r2SCAN on HSE06 geometries predicts that a native silicon interstitial (Si_i) in 4H-SiC in P63mc, hexagonal (4H polytype, charge state +3, S = 1/2, approximately C_3v symmetry) (remark: this charge is never the stable one) has a net spin on all the C atoms of 0.41 electrons and a net spin on all the Si atoms of 0.59 electrons. HSE06 on r2SCAN+rVV10 geometries predicts that a free-standing (-101) slab of monoclinic (P21/c) Hf0.5Zr0.5O2 with 8 cation layers (alternating Hf/Zr planes, 1 extra O in peroxide form per face per 35 Å² cell) (remark: not checked against measurements) has a surface energy (mean of both faces, relative to the crystal and free O2 at 0 K) of 1.48 J/m², an energy relative to the bulk monoclinic (P21/c) phase and free O2 at 0 K of 404.3 meV per cation, an energy change from the bare film (per O added as a peroxide, taking up O2, negative if favorable) of 0.149 eV, a magnitude of the difference between its faces' vacuum levels of 1.26 eV and a change in ionisation energy from the bare film (from the bulk band edge, mean of both faces) of 1.09 eV. optB88-vdW//rev-vdW-DF2 gives an adlayer of atomic F on Si/Ti-terminated C54-TiSi2(131) (axes a < b < c) (1.11 nm² cell) (remark: not checked against measurements) a mean formation energy per adsorbate (0.9 per nm², against F2(g)) of -4.78 eV, a mean formation energy per adsorbate (3.6 per nm², against F2(g)) of -4.49 eV, a mean formation energy per adsorbate (5.4 per nm², against F2(g)) of -4.27 eV, a mean formation energy per adsorbate (7.2 per nm², against F2(g)) of -4.15 eV, a mean formation energy per adsorbate (9.0 per nm², against F2(g)) of -4.10 eV and a mean formation energy per adsorbate (10.9 per nm², against F2(g)) of -4.04 eV. HISS predicts that O interstitial in amorphous In-Ga-Zn-O (In:Ga:Zn = 1:3:2) (where, in charge state 0, a peroxide bond joins an O lying 1.96 Å from Ga and 2.13 Å from Zn to an O lying 1.94 and 2.19 Å from two Ga atoms) (remark: a learned potential made the glass; not checked against measurements, and a related check on crystals missed; one site in one model) has a transition level below conduction band (0/-2) of 1.48 eV and a transition level above valence band (0/-2) of 2.20 eV. r2SCAN+rVV10//rev-vdW-DF2 gives the reaction CH3C(C)C(CH)CH3* → CH3C(C)C(C)CH3* + H* on Ru(10-11) (remark: the same calculation in rev-vdW-DF2 missed its lab check) an activation barrier from the adsorbed reactant of 0.46 eV. vdW-DF2 predicts that pyrrole adsorbed on bare cubic TaN(100), distorted (molecular adsorption, coverage 0.65 nm⁻²) (remark: the thin slab distorts; the surface is metastable, as it has a lower form) has a shortest bond from adsorbate C to surface Ta of 2.35 Å. r2SCAN+rVV10 predicts that 3-hexyne adsorbed on α-cristobalite SiO2(101) with 2.4 OSiMe3 and 2.4 OH per nm² (coverage 0.61 per nm², reacted: C7H13 (with CH3 from the surface, on Si)) (remark: not checked against measurements; one of several forms of this termination; other products may be lower) has a reactive adsorption energy from the gas (negative if exothermic) of -1.62 eV. hybrid DFT (HSE06) predicts that vanadium incorporated on the lanthanum sublattice in hexagonal La2O3 in P-3m1, trigonal (remark: less sure for a partly filled d or f shell; r2SCAN misplaces the host's 4f levels; the host's gap may be too narrow; this method missed its lab check) has a transition level above valence band (+2/+1) of 2.47 eV, a transition level below conduction band (+2/+1) of 2.81 eV, a transition level above valence band (+1/0) of 3.02 eV, a transition level below conduction band (+1/0) of 2.25 eV, a transition level above valence band (0/-1) of 4.29 eV and a transition level below conduction band (0/-1) of 0.99 eV. RPBE//r2SCAN+rVV10 gives the reaction O(surface) + Br2(g) → 2 Br(surface) + 1/2 O2(g) on initially bare wurtzite ZnO(10-10) after substituting 2 Br for each of 4.5 O per nm² (1.34 nm² surface cell) (remark: not checked against measurements; a rebuilt layer, which a real surface needn't reach) a mean reaction energy (from zero up to this coverage) of -0.38 eV. ωB97X-D3(BJ) predicts that gaseous FeO2⁺ (quartet, rearranged, cation of: iron dioxide) (remark: lacks the spin-orbit correction) has a shortest Fe-O distance of 1.920 Å and a O-Fe-O angle of 39 degrees. ωB97M-V//ωB97X-D3(BJ) gives gas-phase dissociative attachment (e + SiF(NH3) → F + Si(NH3)⁻, anion made up of weakly associated fragments) (remark: not checked against measurements) a thermochemical threshold energy at 0 K of 5.40 eV. hybrid DFT (HSE06) gives the phosphorus interstitial (P_i) in zinc-blende Ge0.5Si0.5 (remark: a lower state may be missing; this method missed its lab check) a transition level above valence band (+1/0) of 0.41 eV, a transition level below conduction band (+1/0) of 0.68 eV, a transition level above valence band (0/-1) of 0.68 eV and a transition level below conduction band (0/-1) of 0.42 eV. PW6B95-D3(BJ)//ωB97X-D3(BJ) gives the gas-phase reaction between Al(CH3)3 and atomic H yielding Al(CH2)(CH3)2 and H2 by abstraction (remark: the same calculation in ωB97M-V missed its lab check on activation energies) an activation enthalpy at 298 K (from separated reactants, doublet path) of 19.5 kJ/mol. RPBE gives a single Mo adatom on Zr(0001) (remark: the same calculation in r2SCAN+rVV10 missed its lab check on metal adatoms; the program warned about an electronic state; functionals disagree on its spin; the slab's magnetism may be an artefact) an adsorption energy from the free atom (negative if bound) of -3.891 eV. TASK on r2SCAN geometries predicts that the 4H polytype of SiC (P6₃mc) with aluminum substituted for 6.25% of its silicon atoms (3.0×10²¹ dopants per cm³) (ordered neutral h-site dopants, 4 C neighbors, undoped-host lattice (r2SCAN), site sym. 3m, w/o SOC) (remark: the same calculation in HSE06 missed its lab check; another form is close in energy, and other methods may prefer it) has a calculated change in the band gap (undoped host with as many holes in jellium) of 0.078 eV, an optical effective mass (undoped host with as many holes in jellium) of 1.09 m_e and a unscreened plasma energy (undoped host with as many holes in jellium) of 1.96 eV. LAK + Landauer transport predicts that the P-decorated bcc Mo Σ11(332)[1-10] symmetric tilt GB (interstitial dopant, areal concentration 1.07×10¹⁸ m⁻²) (remark: the same calculation in r2SCAN missed its lab check on pure metals' clean boundaries; may not be converged) has a specific resistance added to the clean boundary's of 0.030 fΩ m², a specific resistance of 0.987 fΩ m², a mean electron reflection probability of 53.3 % and a Landauer conductance per area of 0.5401 ×10¹⁵ S/m². HSE06 (partly with r2SCAN force constants) + T-matrix and Boltzmann transport predicts that Zr on Zn's site in ZnInGaO4 in R3m (ordered model, charge +2, no free-carrier scattering, 1e20 defects/cm³, 300 K, relaxation-time approximation) (remark: the same calculation in r2SCAN missed its lab check on dopants that give free carriers; the defect's scattering is probably a little low; the real, disordered material conducts heat much less well) has a phonon frequency (below which 50% of the heat is carried) of 1.7 THz and a phonon mean free path (below which 50% of the heat is carried) of 220 nm. rev-vdW-DF2 gives RhF6* + Al* -> RhF5* + AlF* on Rh (111) (remark: the barrier may be too low, as DFT didn't follow the whole path) a Rh-F distance in the transition state (breaking bond) of 1.91 Å, a F-Al distance in the transition state (forming bond) of 3.45 Å, a magnitude of the transition state's imaginary frequency (rigid slab) of 48 cm-1, a net Bader charge on the adsorbate in the transition state of -0.28 e and a zero-point correction to the forward barrier of -0.03 eV. PBEsol on r2SCAN geometries gives Ti at an Ru site in a-Ru37Ta37N26 (mean of the per-site values) (remark: not checked against measurements; a learned potential made the glass; only 2 sites gave a value) a substitution energy (against bulk Ti and bulk Ru) of -0.67 eV. r2SCAN+rVV10 gives a short-circuited Mo(110)/Hf0.5Zr0.5O2(001)/Mo(110) capacitor with a polar Pca2_1 film (8 cation planes thick, ordered alloy, bcc Mo strained to fit the film, abrupt single-domain model, polarization counted from cubic fluorite, with 1/2 O removed and 1/2 N added for each outermost cation at its top interface, polarized toward the top interface) (remark: not checked against measurements) an out-of-plane polarization in the film's middle as a share of the bulk's of 97 %. r2SCAN+rVV10 predicts that W_5 cluster adsorbed on Ir(111) (most favorable stacked or standing-up configuration) has a shortest W-W distance within the cluster of 2.44 Å, a shortest distance to a surface Ir atom of 2.44 Å, a net Bader charge on the cluster of 2.37 e, a net Hirshfeld spin moment on the cluster of 0.0 μB and an adhesion energy against the free cluster frozen in this shape (positive if bound) of 17.85 eV. RPBE + transition-state theory with a kT/h prefactor gives a Si dangling bond (backed by two O and one Si) near the interface of SiO2 on Si(110) (1.4 Å into the amorphous SiO2 from interface 1, total charge 0, reaction: Si-H → H in one of that atom's back bonds) (remark: one path at one site in one model; the bonds that change differ from those named; a lower spin state wasn't relaxed; the same calculation in HSE06 missed its lab check) a log10 of the zero-point-corrected forward rate per second (at 125 °C) of -18.0, a log10 of the zero-point-corrected forward rate per second (at 400 °C) of -5.1, a log10 of the zero-point-corrected reverse rate per second (at 125 °C) of 2.2 and a log10 of the zero-point-corrected reverse rate per second (at 400 °C) of 6.8. DFT (r2SCAN) predicts that the iron interstitial (Fe_i) in AlN (remark: a lower state may be missing) has a local moment on the Fe atom (charge +1, in its PAW sphere) of 2.62 μB, a local moment on the Fe atom (charge 0, in its PAW sphere) of 1.85 μB and a local moment on the Fe atom (charge -1, in its PAW sphere) of 1.02 μB. detailed balance with unit sticking on optB88-vdW//rev-vdW-DF2 gives cyclo[C(CH2CH3)(SiI3)CHCHCHCH] adsorbed on Ni/Si-terminated NiSi(111) (remark: the same calculation in rev-vdW-DF2 missed its lab check on binding energies) a log10 of the desorption rate constant in s⁻¹ (200 °C) of 1.5, a log10 of the desorption rate constant in s⁻¹ (300 °C) of 4.9 and a log10 of the desorption rate constant in s⁻¹ (400 °C) of 7.3.